Simulation summary

[PET-MAD-S 1.6 (machine-learned potential)] Cd₆S₂Se₃Te [#6]: arithmetic mean of the Voigt and Reuss shear moduli = 15.00 GPa, modulus of elasticity (Hill average) = 40.85 GPa, isotropic Poisson ratio (VRH) = 0.362, polycrystalline P-wave velocity = 3.600 km/s, polycrystalline shear wave velocity = 1.676 km/s, elastic-constant Debye temperature TD = 183.8 K
[PET-OMat-S (machine-learned potential)] Fe6Co2MnNi [I4mm], I4mm order with 71% unlike pairs: arithmetic mean of the Voigt and Reuss shear moduli = 68.55 GPa, modulus of elasticity (Hill average) = 181.6 GPa, highest zone-center phonon frequency of the computed cell = 306.4 cm-1, energy difference ΔE with respect to the P4mm arrangement having 0% dissimilar-atom pairs = 2.682 meV per atom, isotropic Poisson ratio (VRH) = 0.325, polycrystalline P-wave velocity = 5.661 km/s
[PET-OMat-S (machine-learned potential)] Li₂PtSr [#63]: arithmetic mean of the Voigt and Reuss shear moduli = 20.10 GPa, modulus of elasticity (Hill average) = 49.54 GPa, isotropic Poisson ratio (VRH) = 0.233, polycrystalline P-wave velocity = 3.279 km/s, polycrystalline shear wave velocity = 1.935 km/s, elastic-constant Debye temperature TD = 224.7 K
[r²SCAN] NbO₅V [#129]: arithmetic mean of the Voigt and Reuss shear moduli = 49.89 GPa, modulus of elasticity (Hill average) = 127.9 GPa, elastic stiffness constant C11 = 241.9 GPa, elastic stiffness constant C12 = 59.90 GPa, elastic stiffness constant C13 = 56.95 GPa
[LDA] Ba2AuO2I [R-3m]: arithmetic mean of the Voigt and Reuss shear moduli = 14.97 GPa, modulus of elasticity (Hill average) = 40.93 GPa, elastic stiffness constant C11 = 78.64 GPa, elastic stiffness constant C12 = 46.49 GPa, elastic stiffness constant C13 = 35.36 GPa
[SevenNet-0 (machine-learned potential)] Fe₆IrV [#123]: arithmetic mean of the Voigt and Reuss shear moduli = 35.15 GPa, modulus of elasticity (Hill average) = 99.39 GPa, elastic stiffness constant C11 = 267.2 GPa, elastic stiffness constant C12 = 139.3 GPa, elastic stiffness constant C13 = 189.1 GPa, elastic stiffness constant C33 = 188.4 GPa
[SevenNet-l3i5 (machine-learned potential)] AlCdCuSe₃ [#8]: arithmetic mean of the Voigt and Reuss shear moduli = 18.98 GPa, modulus of elasticity (Hill average) = 51.19 GPa, isotropic Poisson ratio (VRH) = 0.348, polycrystalline P-wave velocity = 4.059 km/s, polycrystalline shear wave velocity = 1.958 km/s, elastic-constant Debye temperature TD = 225.3 K
[SevenNet-l3i5 (machine-learned potential)] Co₅Ta [#189]: arithmetic mean of the Voigt and Reuss shear moduli = 50.20 GPa, modulus of elasticity (Hill average) = 138.8 GPa, elastic stiffness constant C11 = 253.2 GPa, elastic stiffness constant C12 = 203.7 GPa, elastic stiffness constant C13 = 127.0 GPa, elastic stiffness constant C33 = 346.0 GPa